First-principles data

1. TaMoS3Se (P3m1, No. 156), I_S (site 1 of 3), sublattice concentration 1/12: r2SCAN+D3(BJ) unit-cell parameter a 3.298 Å, cell length c 12.72 Å, average bond length at the dopant site (3 nearest neighbors) 2.834 Å, relative variation of the volume per atom 3.634 %